DFT results

[transition-state theory on HSE06-D3(BJ)//r²SCAN+rVV10] methylated a-SiO2 representing SiOCH, with surface densities of 2.8 nm⁻² for Si-CH3 and 1.4 nm⁻² for OH, reaction [C2H3O2]* + Ru(tmm)(CO)3 → [C2H3O2]Ru(tmm)(CO)2* + CO (Ru(tmm)(CO)3 = tricarbonyl(trimethylenemethane)ruthenium) at a full inhibitor layer of acetic acid (bound by AcOH + OH* → C2H3O2* + H2O; 0.7 per nm²), 1.45 nm² cell, gas at 10 Pa (remark: not checked against measurements; an unconfirmed saddle; one patch of a glass that a learned potential made; the slab may have a lower form; with estimated vibrations): log10 of the rate constant of the reaction from the adsorbed state in s⁻¹ (250 °C) = -6.8
[transition-state theory on rev-vdW-DF2//r²SCAN+rVV10] amorphous HfO2 surface bearing 6.7 OH groups per nm², reaction O-H* + Hf(MeCp)2Me(OMe) → O-Hf(MeCp)2(OMe)* + CH4 (Hf(MeCp)2Me(OMe) = methoxo(methyl)bis(methylcyclopentadienyl)hafnium) at a full inhibitor layer of aniline (bound by aniline + OH* → C6H6N* + H2O; 4.2 per nm²), less one molecule per cell,, 1.19 nm² cell, gas at 10 Pa (remark: not checked against measurements; a surface atom is drawn up, over an unknown barrier; an unconfirmed saddle; one patch of a glass that a learned potential made; with estimated vibrations): log10 of the rate constant of the reaction from the adsorbed state in s⁻¹ (250 °C) = -11.7
[transition-state theory on rev-vdW-DF2//r²SCAN+rVV10] amorphous Al2O3 surface bearing 7.2 OH groups per nm², reaction O-H* + MoCl5 → O-MoCl4* + HCl at a full inhibitor layer of aniline (bound by aniline + OH* → C6H6N* + H2O; 4.5 per nm²), less one molecule per cell,, 1.11 nm² cell, gas at 10 Pa (remark: not checked against measurements; a surface atom is drawn up, over an unknown barrier; an unconfirmed saddle; one patch of a glass that a learned potential made; the slab has a lower form; with estimated vibrations): log10 of the rate constant of the reaction from the adsorbed state in s⁻¹ (400 °C) = -4.1
[transition-state theory on rev-vdW-DF2//r²SCAN+rVV10] clean ruthenium (0001) surface, reaction [C4H10O3P]H* + HfCl4 → [C4H10O3P]HfCl3* + HCl at a full inhibitor layer of butylphosphonic acid (bound by BuPO3H2 → PC4H10O3* + ½ H2; 5.7 per nm²), less one molecule per cell,, 1.57 nm² cell, gas at 10 Pa (remark: not checked against measurements; from a constrained structure, not a true saddle; the reference layer relaxed to a lower form; the top may be a constrained point on the way into the layer; with estimated vibrations): log10 of the rate constant of the reaction from the adsorbed state in s⁻¹ (250 °C) = -5.8
[transition-state theory on ωB97M-V//r²SCAN+rVV10] β-Si3N4(0001) surface with OH and NH densities of 6.0 and 6.0 nm⁻², respectively, reaction Ru(cymene)(chd) → Ru(cymene)* + chd (Ru(cymene)(chd) = (1,3-cyclohexadiene)(p-cymene)ruthenium), 1.50 nm² cell, gas at 10 Pa (remark: r2SCAN+rVV10 missed its lab check on sticking probabilities; a lower path may exist; from a constrained structure, not a true saddle; the slab has a lower form; with estimated vibrations): log10 of the rate constant of the reaction from the adsorbed state in s⁻¹ (250 °C) = -19.6